First-principles data

Formula  Symmetry  Method  Remark  Na₃SbS₂Se₂–K₃SbS₂Se₂ mixing energy (Fmm2 endmembers as reference) [meV atom⁻¹]
K₂NaSbS₂Se₂  No. 42  HSE12s  doubtful: it includes the strain energy of another functional's geometry  0.035